Calculated properties

Pd2Ni3 in R-3m, (10-11) surface, 4.5 Å film
functional: DFT (PBEsol)
work function: 5.06 eV

gallium phosphide(0001) in R$\bar{3}$m, #166, film 19.1 angstroms in thickness
functional: PBEsol+D3
work function: 4.44 eV
expt.: GaP (F-43m): work function = 4.8 eV

HfZrGe2 in Pmc21, (010) surface, 10.7 Å film
functional: r2SCAN+D3(BJ)
work function: 3.81 eV

gallium antimonide(100) in I$\bar{4}$m2, #119, film 5.5 angstroms in thickness
functional: hybrid DFT (HSE06)
work function: 4.51 eV
expt.: GaSb (F-43m): work function = 4 eV (single crystal, (100) face, p-type)

Nb$_{2}$Rh$_{3}$Zn intermetallic in P4/mmm, #123, (110) facet, film 4.1 angstroms in thickness
functional: HISS
work function: 4.30 eV

ZrMoSi (zirconium molybdenum silicide) in Pnma, #62, (010) facet, film 7.0 angstroms in thickness
functional: DFT (r2SCAN)
work function: 3.86 eV

MAX-phase V$_{2}$CGe(11$\bar{2}$0), film 5.9 angstroms in thickness
functional: DFT (PBEsol)
work function: 4.15 eV

SrY$_{4}$In$_{5}$ intermetallic in P4/mmm, #123, (110) facet, film 10.6 angstroms in thickness
functional: rev-vdW-DF2
work function: 3.72 eV